With HSE, we obtain for the complex formed by a Ga-on-As antisite defect and S at the As position in gallium(III) arsenide (GaAs) (charge 0, spin 1/2, about C1 symmetry, nucleus: S with 4 Ga at 2.43 to 2.52 Å, part of the defect, 4.06 Å from the atom with the most spin) (remark: sensitive to the k-mesh; the isotropic part lacks core polarization) a principal ³³S hyperfine value (smallest in size) of -1.14 MHz, a principal ³³S hyperfine value (middle in size) of -1.52 MHz and a principal ³³S hyperfine value (largest in size) of -1.75 MHz.

With rev-vdW-DF2, we obtain for the band of the O-H stretch of hydrogen-bonded OH bonded to La and Si (the higher in wavenumber of 2 such; one mode per cell) at the reacting site before the step La-O-H* + Hf(NMe2)4 → La-O-Hf(NMe2)3* + HNMe2 (earlier: LaCp3 binds at O-H and loses Cp as CpH, then H2O replaces the grafted group's Cp with OH, releasing CpH (twice)) on SiO2(101) (α-cristobalite, 4.9 single silanols/nm²) (1.6 nm² cell) (remark: other bonds also changed, which the equation doesn't show) a mean length of the stretching bonds of 1.003 Å.

Calculations on a Zn atom (bonded to 4 O; 3.80 Å from the defect) (the lower in coupling of 2 such) at an O vacancy holding one H (charge +1; as H on metal; the missing O was bonded to 2 In and 2 Zn; nearest metals Zn at 1.9 Å, In at 2.0 Å, Zn at 2.3 Å, In at 2.4 Å and Zn at 3.3 Å) in amorphous In-Zn oxide (In:Zn = 1:2) with r²SCAN (remark: such values missed their lab check; a learned potential made the glass) yield a quadrupole coupling C_Q of ⁶⁷Zn of 25.2 MHz and a field-gradient asymmetry η of 0.41.

With PBEsol ΔSCF on r2SCAN geometries, we obtain for an added N atom (bonded to 2 Mo at 1.90 to 2.54 Å and 2 Hf at 2.09 to 2.16 Å; 1.7 Å into the monoclinic HfO2(010) from the electrode's outer plane) at N on O's site (1.7 Å into the monoclinic HfO2(010) from the electrode's outer plane) in a stack of Mo(110)/m-HfO2(010)/Mo(110) stack with 5.6 extra O atoms per nm² (remark: atoms' shifts narrowly missed their lab check; one small model of the interface; the oxide's binding energies are probably too high) a core-level N 1s binding energy (from the Fermi level, calibrated to one measured line) of 396.28 eV.

With HSE, we obtain for the complex formed by Sc at the Ga position and interstitial N in gallium(III) nitride (GaN) (charge +2, spin 1/2, about Cs symmetry, nucleus: Ga with 4 N at 1.92 to 1.97 Å, 4.68 Å from the atom with the most spin, mean of 2 alike) a net spin on the atom (in its Voronoi cell) of 0.001 electrons and a net p spin on the atom (in its PAW sphere) of 0.001 electrons.

With binary-encounter-Bethe (BEB) theory on G0W0 levels//ωB97X-D3(BJ), we obtain for gaseous Rh(hfac)(C2H4) (name: (ethylene)(hexafluoroacetylacetonato)rhodium) (remark: not checked against measurements) a total electron-impact ionization cross section at 70 eV of 29.8 Å², a total electron-impact ionization cross section at 100 eV of 30.5 Å², a total electron-impact ionization cross section at 200 eV of 26.4 Å², a total electron-impact ionization cross section at 500 eV of 16.6 Å² and a total electron-impact ionization cross section at 1000 eV of 10.4 Å².

With r2SCAN with a full core hole, we obtain for an O atom (neighbours Zn at 2.10 Å (which has 4 O), In at 2.10 Å (5 O), In at 2.18 Å (5 O), In at 2.24 Å (6 O)) in amorphous In-Ga-Zn oxide (In:Ga:Zn = 3:1:1) (defect-free, quenched sample 5, 1 eV broadening, energy scale calibrated to ZnO's measured peak) (remark: not checked against measurements; a learned potential made the glass) a peak cross-section of the O K-edge absorption (1st of 4 peaks) of 1.01 Mb, a peak cross-section of the O K-edge absorption (2nd of 4 peaks) of 0.71 Mb, a peak cross-section of the O K-edge absorption (3rd of 4 peaks) of 0.71 Mb and a peak cross-section of the O K-edge absorption (4th of 4 peaks) of 0.49 Mb.

With harmonic transition-state theory on rev-vdW-DF2, we obtain for HI* → H* + I* on CH2CHCH2-precovered Ru(0001) (2.9 CH2CHCH2/nm²) (1.02 nm² cell) (remark: this method missed its lab check on clean surfaces' barriers; any barrier to entering the layer is left out) a log10 of the reaction probability per collision from the gas (300 °C, if the layer doesn't block it) of 0.0.

Calculations on the step Al(CH3)(ad) + H(ad) → Al(ad) + CH4(ad) on the Al termination of Ni2Al3(10-11) with harmonic transition-state theory on optB88-vdW//rev-vdW-DF2 (remark: the same calculation in rev-vdW-DF2 missed its lab check on barriers) yield a log10 of the forward rate constant in s⁻¹ (200 °C, per site at unit coverages) of -7.3, a log10 of the forward rate constant in s⁻¹ (300 °C, per site at unit coverages) of -3.8, a log10 of the forward rate constant in s⁻¹ (400 °C, per site at unit coverages) of -1.3 and a log10 of the backward rate constant in s⁻¹ (300 °C, per site at unit coverages) of -2.0.

Calculations on the reaction H2O(g) → O(surface) + H2(g) on initially bare ZrN(100), after adsorbing 14.3 O per nm² (0.84 nm² cell) with r2SCAN+rVV10 (remark: not checked against measurements; a rebuilt layer, which a real surface needn't reach; the slab may be too thin) yield a mean reaction energy (from zero up to this coverage) of -1.46 eV.

With HSE, we obtain for Ag at the Si position in 3C-silicon carbide in F-43m (3C polytype, charge -2, spin 1/2, about C3v symmetry, nucleus: Si with 4 C at 1.82 to 1.90 Å, 4.97 Å from the atom with the most spin, mean of 3 alike) (remark: the isotropic part lacks core polarization) an isotropic ²⁹Si hyperfine coupling a of -3.53 MHz and an axial ²⁹Si hyperfine coupling b (A∥ = a + 2b) of -0.82 MHz.

Calculations on the complex formed by Ge on a lattice site and O on a lattice site in cubic diamond (carbon) (charge -1, C1 symmetry) with HSE06 at r2SCAN's lattice yield a bond length O-C (at the defect) of 1.300 Å.

Calculations on an interstitial N atom in c-boron phosphide (charge -1, no free-carrier scattering, 1e20 defects/cm³) with HSE06 (partly with r2SCAN force constants) + T-matrix and Boltzmann transport (remark: the same calculation in r2SCAN missed its lab check on dopants that give free carriers; may not be converged in the phonon mesh; from a small supercell, whose images affect the defect strongly; rough, as an atom is too loosely held to be harmonic) yield a lattice thermal conductivity at 200 K of 445 W/(m K), a lattice thermal conductivity at 400 K of 209 W/(m K) and a lattice thermal conductivity at 600 K of 144 W/(m K).

Calculations on a Ga atom (bonded to 4 O; 2.62 Å from the defect) at interstitial H (charge +1; as a hydroxyl; nearest metals Ga at 2.4 Å, Ga at 2.5 Å, Zn at 2.5 Å, Ga at 2.6 Å and Ga at 3.4 Å) in amorphous Ga-Zn oxide (Ga:Zn = 2:1) with HSE06 on r2SCAN geometries (remark: such values missed their lab check; a learned potential made the glass; includes a lasting rearrangement of the glass) yield a quadrupole coupling C_Q of ⁷¹Ga of -20.2 MHz.

Calculations on Pt interstitial at the Lomer dislocation in silicon (Si) in Fd-3m (Burgers vector 1/2⟨110⟩, line along ⟨110⟩, glide plane (001), core structure: 5/7 ring, one defect per 15.4 Å of line) with HSE06 on r2SCAN geometries (remark: the same calculation in r2SCAN missed its lab check; the crystal between the cell's cores is strongly sheared) yield a binding energy to the dislocation (positive if they attract, Fermi level 0.23 eV above the valence band) of 1.47 eV and a binding energy to the dislocation (positive if they attract, Fermi level 0.93 eV above the valence band) of 1.47 eV.

Calculations on an O atom (bonded to 3 In and 1 Zn; 2.39 Å from the defect) at an O vacancy (charge 0; the missing O was bonded to 3 In and 1 Zn; nearest metals Zn at 1.5 Å, In at 2.1 Å, In at 2.1 Å, In at 2.6 Å and In at 3.5 Å) in amorphous 2:1:1 indium-gallium-zinc oxide with r²SCAN (remark: such values missed their lab check; a learned potential made the glass; it may ionize in a larger cell; the sign means little, as η is near 1) yield a quadrupole coupling C_Q of ¹⁷O of -3.62 MHz and a field-gradient asymmetry η of 0.94.